First-principles data

## anatase titanium dioxide, substitutional vanadium impurity at the Ti site, net spin moment: 0 μB for charge +1, 1 μB for charge 0
r2SCAN results
mass-weighted displacement ΔQ between the charge states (+1/0): 1.61 amu^½ Å
largest displacement of an atom between the charge states (+1/0): 0.12 Å

## pristine Ir(111) slab, band of the bend of CH bonded to two C and Ru (the 5th highest in wavenumber of 5 such; 3 modes per cell) at the reacting site after the step Ru(EtCp)2 → C14H17Ru* + H* (Ru(EtCp)2 dissociates at a C-H bond of an ethyl's CH3), cell covering 1.0 square nanometres
rev-vdW-DF2 results
remark: not checked against measurements; the product may have lower forms
infrared intensity (per cell, field normal to the surface): 11 km/mol

## InF$_3$(01$\bar{1}$2) slab, reaction In(N2H4)* + 3 F* → In vacancy + InF3(N2H4)(g) at a top In atom (originally bonded to 6 F), simulation cell with a 1.17 nm² cross-section parallel to the surface
RPBE//r2SCAN+rVV10 results
remark: not checked against measurements
desorption energy of the etch product: 3.09 eV

## 3C-SiC (F-43m) with V on 3.12% of the Si sites (1.5×10²¹ cm⁻³), periodic array of neutral dopants, at the undoped r2SCAN lattice, site symmetry -42m, no spin-orbit coupling
LAK on r2SCAN geometries results
remark: not checked against measurements; another form is close in energy, and other methods may prefer it; other states lie between the host-like edges
calculated change in the band gap on doping (between the host-like band edges): 0.077 eV